* reaction Rh(C2H4)(Cp)* → Rh(C2H4)* + (Cp)* on Rh(111): harmonic transition-state theory on RPBE//rev-vdW-DF2 (remark: an adsorbate's ring lies on the surface, and has nearly left its metal; DFT didn't follow the whole path) log10(k$_{1}$/s⁻¹), forward step, T = 200 °C 12.4, log10(k$_{1}$/s⁻¹), forward step, T = 300 °C 12.5, log10(k$_{1}$/s⁻¹), forward step, T = 400 °C 12.6
* the reaction CH3CCH2* → CH3C* + CH2* on Al/Cu-terminated θ-CuAl2(101): harmonic transition-state theory on r2SCAN+rVV10//rev-vdW-DF2 (remark: the same calculation in rev-vdW-DF2 missed its lab check on barriers) log10(k$_{1}$/s⁻¹), forward step, T = 200 °C -3.1, log10(k$_{1}$/s⁻¹), forward step, T = 300 °C -0.4, log10(k$_{1}$/s⁻¹), forward step, T = 400 °C 1.6, log10 of the reverse rate constant in s⁻¹ at 300 °C, per site at unit coverages 7.4
* surface Al(CH$_{3}$)$_{2}$Cl splitting into Al(CH$_{3}$)Cl and CH$_{3}$, all adsorbed, on Al/Ni-terminated NiAl(110) precovered with 3.7 C5H5 (Cp) per nm², lateral cell area: 1.64 nm²: harmonic transition-state theory on RPBE//rev-vdW-DF2 (remark: may be too fast, as any rise to the separated fragments isn't counted) log10(k$_{1}$/s⁻¹), forward step, T = 200 °C -6.5, log10(k$_{1}$/s⁻¹), forward step, T = 300 °C -3.5, log10(k$_{1}$/s⁻¹), forward step, T = 400 °C -1.4, common logarithm of the reaction probability per surface collision from the gas phase at 300 °C, layer blocking not included -22.1
* reaction Al(CH3CH(CH2)CH3)3* → Al(CH3CH(CH2)CH3)2* + CH3CH(CH2)CH3* on Al/Sc-terminated Al3Sc(111) precovered with 2.5 CH3CH(CH2)CH3 per nm², lateral cell area: 2.03 nm²: harmonic transition-state theory on RPBE//rev-vdW-DF2 (remark: may be too fast, as any rise to the separated fragments isn't counted; the reactant is unbound in this method, so this means little) log10(k$_{1}$/s⁻¹), forward step, T = 200 °C 6.7, log10(k$_{1}$/s⁻¹), forward step, T = 300 °C 7.5, log10(k$_{1}$/s⁻¹), forward step, T = 400 °C 8.0
* reaction Ru(acac)2(CO)2* → Ru(CH3C(O)CHC(CH2)O)(acac)(CO)2* + H* on Al/Ru-terminated RuAl(110), acac: acetylacetonate: harmonic transition-state theory on RPBE//rev-vdW-DF2 (remark: the reactant is unbound in this method, so this means little) log10(k$_{1}$/s⁻¹), forward step, T = 200 °C 12.5, log10(k$_{1}$/s⁻¹), forward step, T = 300 °C 12.6, log10(k$_{1}$/s⁻¹), forward step, T = 400 °C 12.7
* HCl* → Cl* + H* on Cl-precovered Ir(111) (7.8 Cl atoms/nm²), lateral cell area: 1.03 nm²: harmonic transition-state theory on r2SCAN+rVV10//rev-vdW-DF2 (remark: the same calculation in rev-vdW-DF2 missed its lab check on clean surfaces' barriers; the search may have missed a lower arrangement of the layer) log10(k$_{1}$/s⁻¹), forward step, T = 200 °C 6.2, log10(k$_{1}$/s⁻¹), forward step, T = 300 °C 7.2, log10(k$_{1}$/s⁻¹), forward step, T = 400 °C 7.8, log10 of the reverse rate constant in s⁻¹ at 300 °C, per site at unit coverages 8.3, common logarithm of the reaction probability per surface collision from the gas phase at 300 °C, layer blocking not included -5.2
* the reaction CH3C(CH3)NH* → CH3C(CH2)NH* + H* on Hf/N-terminated HfN(100): harmonic transition-state theory on r2SCAN+rVV10//rev-vdW-DF2 (remark: the same calculation in rev-vdW-DF2 missed its lab check on barriers; the barrier may be far too high, as the path may not begin at the reactant's lowest pose) log10(k$_{1}$/s⁻¹), forward step, T = 200 °C 2.0, log10(k$_{1}$/s⁻¹), forward step, T = 300 °C 4.1, log10(k$_{1}$/s⁻¹), forward step, T = 400 °C 5.5, log10 of the reverse rate constant in s⁻¹ at 300 °C, per site at unit coverages -2.0, log10 of the reactive uptake coefficient per gas-surface collision at T = 300 °C 0.0
* the reaction Pt(CO)* → Pt* + CO* on Si-terminated PtSi(011) (axes b < a < c) precovered with 15.8 Si per nm², 1.58 nm² cell: harmonic transition-state theory on optB88-vdW//rev-vdW-DF2 (remark: the same calculation in rev-vdW-DF2 missed its lab check on clean surfaces' barriers; the surface itself rearranges; the search may have missed a lower arrangement of the layer) log10(k$_{1}$/s⁻¹), forward step, T = 200 °C -1.3, log10(k$_{1}$/s⁻¹), forward step, T = 300 °C 1.4, log10(k$_{1}$/s⁻¹), forward step, T = 400 °C 3.3, log10 of the reverse rate constant in s⁻¹ at 300 °C, per site at unit coverages 7.1
* reaction NO* → N* + O* on Si/Ti-terminated C54-TiSi2(131) (axes a < b < c): harmonic transition-state theory on RPBE//rev-vdW-DF2 log10(k$_{1}$/s⁻¹), forward step, T = 200 °C 9.4, log10(k$_{1}$/s⁻¹), forward step, T = 300 °C 10.0, log10(k$_{1}$/s⁻¹), forward step, T = 400 °C 10.5, log10 of the reverse rate constant in s⁻¹ at 300 °C, per site at unit coverages -16.5
* the reaction NiCp(NO)* → Ni(NO)* + (Cp)* on Ni/Si-terminated NiSi(010) (axes b < a < c): harmonic transition-state theory on rev-vdW-DF2 (remark: this method missed its lab check on barriers; no saddle, and the path may rise further) log10(k$_{1}$/s⁻¹), forward step, T = 200 °C 4.6, log10(k$_{1}$/s⁻¹), forward step, T = 300 °C 6.1, log10(k$_{1}$/s⁻¹), forward step, T = 400 °C 7.1, log10 of the reverse rate constant in s⁻¹ at 300 °C, per site at unit coverages 3.3, log10 of the reactive uptake coefficient per gas-surface collision at T = 300 °C 0.0
* the reaction SiBr3Cl* → SiBr2Cl* + Br* on Sc/Si-terminated ScSi(010) (axes c < a < b): harmonic transition-state theory on rev-vdW-DF2 (remark: this method missed its lab check on barriers; it probably has a faster way to split; the saddle is mainly another motion than the bond's breaking) log10(k$_{1}$/s⁻¹), forward step, T = 200 °C 12.2, log10(k$_{1}$/s⁻¹), forward step, T = 300 °C 12.2, log10(k$_{1}$/s⁻¹), forward step, T = 400 °C 12.2, log10 of the reverse rate constant in s⁻¹ at 300 °C, per site at unit coverages 0.0, log10 of the reactive uptake coefficient per gas-surface collision at T = 300 °C 0.0
* adsorbed cyclo[C(CH$_{3}$)(SiCl)CHCHCHCH] → adsorbed methylcyclopentadienyl + adsorbed SiCl on ZrSi$_{2}$(021), Si-terminated, axes c < a < b: harmonic transition-state theory on r2SCAN+rVV10//rev-vdW-DF2 (remark: the same calculation in rev-vdW-DF2 missed its lab check on barriers) log10(k$_{1}$/s⁻¹), forward step, T = 200 °C 10.7, log10(k$_{1}$/s⁻¹), forward step, T = 300 °C 11.2, log10(k$_{1}$/s⁻¹), forward step, T = 400 °C 11.5, log10 of the reverse rate constant in s⁻¹ at 300 °C, per site at unit coverages 2.3
* surface reaction MoO$_{2}$I_ads → MoOI_ads + O_ads on single-crystal Mo(111): harmonic transition-state theory on r2SCAN+rVV10//rev-vdW-DF2 (remark: the same calculation in rev-vdW-DF2 missed its lab check on barriers; a pose with a barely broken bond is lower) log10(k$_{1}$/s⁻¹), forward step, T = 200 °C 5.1, log10(k$_{1}$/s⁻¹), forward step, T = 300 °C 6.5, log10(k$_{1}$/s⁻¹), forward step, T = 400 °C 7.5
* decomposition of SiH$_{2}$Cl$_{2}$* to SiH$_{2}$Cl* + Cl* on Ru/Si-terminated RuSi(110) in the CsCl structure type, preloaded with 12.3 O/nm², lateral cell area: 0.97 nm²: harmonic transition-state theory on rev-vdW-DF2 (remark: this method missed its lab check on clean surfaces' barriers; the surface itself rearranges; it may split as it lands; the layer has a lower arrangement that the search missed; the layer rearranges into a higher form than its reference, and a lower one may exist; the search may have missed a lower arrangement of the layer; may include a further rebuilding of the surface; only an estimate, as no saddle converged) log10(k$_{1}$/s⁻¹), forward step, T = 200 °C -9.4, log10(k$_{1}$/s⁻¹), forward step, T = 300 °C -5.7, log10(k$_{1}$/s⁻¹), forward step, T = 400 °C -3.0
* reaction SiH2Cl2* → SiH2Cl* + Cl* on Si-terminated IrSi(011) (axes b < a < c) precovered with 4.4 PF3 per nm², lateral cell area: 1.57 nm²: harmonic transition-state theory on RPBE//rev-vdW-DF2 (remark: the reactant is unbound in this method, so this means little) log10(k$_{1}$/s⁻¹), forward step, T = 200 °C -9.9, log10(k$_{1}$/s⁻¹), forward step, T = 300 °C -6.3, log10(k$_{1}$/s⁻¹), forward step, T = 400 °C -3.7
* *SiH$_{2}$I → *SiH$_{2}$ + *I on Mo$_{5}$Si$_{3}$(110) (Si-terminated): harmonic transition-state theory on r2SCAN+rVV10//rev-vdW-DF2 (remark: the same calculation in rev-vdW-DF2 missed its lab check on barriers) log10(k$_{1}$/s⁻¹), forward step, T = 200 °C 7.8, log10(k$_{1}$/s⁻¹), forward step, T = 300 °C 8.6, log10(k$_{1}$/s⁻¹), forward step, T = 400 °C 9.2, log10 of the reverse rate constant in s⁻¹ at 300 °C, per site at unit coverages 4.4